Calculated properties

We ran r²SCAN on Zr2Ta3NbN2 (space group P4mm, No. 99) and found that its density is 11.42 g/cm³, its mean distance to the nearest neighbour is 2.305 Å, its mean distance from Nb to its nearest neighbour is 2.803 Å and its mean distance from Ta to its nearest neighbour is 2.336 Å.

We ran r²SCAN on Si7C5Ge2 (space group Imm2, No. 44) and found that its density of states within about 0.4 eV of the Fermi level is 0.104 states/eV per atom.

We ran GGA-PBEsol on the LiCrGe2O6 (001) surface (space group C2/c, No. 15) (5.1 Å thick film) and found that its electron affinity is 4.91 eV.

When Ru2AlSi (space group P4/mmm) is calculated with MVS, the density of states within about 0.4 eV of the Fermi level is 0.422 states/eV per atom.

When Zr2SeS (space group Imma, No. 74) is calculated with GGA-PBEsol, the formation energy is -1.43 eV/atom.

We ran DFT-LDA on a neutral selenium vacancy (V_Se) in W3MoS6Se2 (space group P-6m2, No. 187) (36-atom simulation cell) and found that its calculated widest gap near the Fermi level is 0.288 eV and its calculated gap between filled and empty levels is 0.288 eV.

When a neutral Al vacancy in Zr3CuAl3Ge2 (space group P-62m) (27-atom cell) is calculated with DFT-LDA, the density of states within about 0.4 eV of the Fermi level is 0.537 states/eV per atom.

When the neutral hydrogen interstitial (H_i) in HfMoAs (space group P31m, No. 157) (relative to the pure elements, supercell of 27 atoms) is calculated with r²SCAN, the formation energy is -0.04 eV.

When Zn substituting for Pd in TiPdSi (space group Pnma) (25% Zn) is calculated with HSE, the calculated gap between filled and empty levels is 0.000 eV.

When the SrIrSi (100) surface (space group P4/nmm, No. 129) (12.2 Å thick film) is calculated with r²SCAN, the mean distance to the nearest neighbour is 2.602 Å, the distance between the film's outermost nuclei is 11.06 Å and the shortest distance between two atoms is 2.299 Å.

We ran HSE06+D3 on a sheet of InSiTe3 (space group P-31m) (1 layer) and found that its electron affinity is 4.19 eV.

We ran r²SCAN on Ba3SrV2O8 (space group Amm2) and found that its mean distance from Ba to its 9 nearest neighbours is 2.762 Å.

When tin-site lead (Pb_Sn) (next to 3 Ge and 1 Si) in SnGe4Si (space group Pm, No. 6) (1 out of 4) is calculated with GGA-PBEsol, the density of states within about 0.4 eV of the Fermi level is 0.090 states/eV per atom.

We ran GGA-PBEsol on La4Ir8Si3Ge5 (space group C2, No. 5) and found that its volume is 17.9 Å³/atom.

We ran r²SCAN on LaPd4Al3 (space group C2/m, No. 12) and found that its density of states within about 0.4 eV of the Fermi level is 0.442 states/eV per atom.

We ran MACE-MPA-0 (machine-learned potential) on boron-site sulfur (S_B) in CaPt3B (space group P4mm, No. 99) (1 out of 8) and found that its substitution energy is 0.60 eV.

When Ag2IrBr6 (space group R-3, No. 148) is calculated with rVV10, the volume is 26.6 Å³/atom.

When a neutral S-on-Se antisite in a sheet of Sn3S4Se2 (36-atom cell) is calculated with r²SCAN+D3(BJ) (remark: doubtful), the ionization potential is 6.70 eV.

We ran HSE on silicon-site indium (In_Si) in HfPdSi (space group Pnma, No. 62) (1 out of 8) (remark: doubtful: it includes the strain energy of another functional's geometry) and found that its substitution energy is 2.30 eV.

We ran PET-OMAD-S (machine-learned potential) on the Au4Cu4Sn (001) surface (space group I4/m, No. 87) (4.3 Å thick film) and found that its surface energy is 1.18 J/m2.

When Zn2SeTe (space group I-42d, No. 122) is calculated with SG4, the bulk modulus is 57 GPa.

When Li2Al2SeS3 (space group C2, No. 5) is calculated with PET-MAD-S 1.6 (machine-learned potential), the volume is 20.7 Å³/atom.

We ran MACE-MPA-0 (machine-learned potential) on Ta4V4FeCo3 (space group P422, No. 89) and found that its volume is 14.1 Å³/atom.

We ran r²SCAN+D4 on mercury-site lithium (Li_Hg) in MgHgSe2 (space group P2_1/m, No. 11) (doped with 12.5% lithium) and found that its calculated widest gap near the Fermi level is 0.898 eV and its calculated gap between filled and empty levels is 0.000 eV.